Calculated properties

compound; symmetry; system; theory; remark; result
Rb3ScF6; Fm-3m; -; r²SCAN; -; formation energy -3.52 eV/atom
B4 Fe4 Nd1; P42/n; -; r²SCAN; -; bulk modulus 158 GPa
Ba1 Ga2 S6 Si1; P1; nonmagnetic calculation; HSE; -; V/N 23.5 Å^3/atom
Al1 Mn3(111) surface; I4/mmm; -; r²SCAN; -; specific surface energy 1.89 J m-2
Nb5 O15 Sr4; C2/m; -; r²SCAN+DMFT at 600 K, paramagnetic; -; "effective mass enhancement from dynamical mean-field theory 1.17; coefficient of the T-linear electronic heat capacity per formula unit in DMFT 15.4 mJ/(mol K²); highest DMFT-calculated instantaneous local moment along the quantization axis 1.42 Bohr magnetons; maximum persistent local moment μ_loc (one Cartesian component, paramagnetic DMFT) 0.10 Bohr magnetons; band gap of the paramagnetic state from DMFT 0.0 eV"
Al1 Zn2 Zr2; Cmmm; -; r²SCAN; -; V/N 17.8 Å^3/atom
SrSiF6; R-3m; -; HSE; -; computed band gap 10.07 eV
Ca1 Sn1 Zn1(0001) surface; P63/mmc; -; r²SCAN; -; specific surface energy 0.79 J m-2
Ca7 Cu1 O12 Pt2; C2; -; r²SCAN+rVV10; the magnetic order is undecided; net spin moment 0.05 μB per atom
Pa1 Pd2 Sn1(100) surface; Fm-3m; -; r²SCAN; -; specific surface energy 1.37 J m-2
Mn1 O6 Se1 Sr1; P312; -; r²SCAN+U; -; "crystallographic density Dx 4.67 g/cm^3; formation energy ΔEcp relative to the most competing phases 81 meV/atom"
beta-nickelous oxalate; -; -; r²SCAN+U; -; "crystallographic density Dx 3.54 g/cm^3; formation energy ΔEcp relative to the most competing phases 88 meV/atom"
Ba3Bi2O8; R-3m; -; r²SCAN; -; net spin moment 0.00 μB per atom
Be2 Mg1 Se3; Cc; -; r²SCAN; -; formation energy -1.07 eV/atom
MnFe4Ga; P-1; (011) surface; r²SCAN; -; electron work function 4.17 eV
Ba1 Cd4 Ge3(112) surface; P4/mmm; -; r²SCAN; -; electron work function 3.88 eV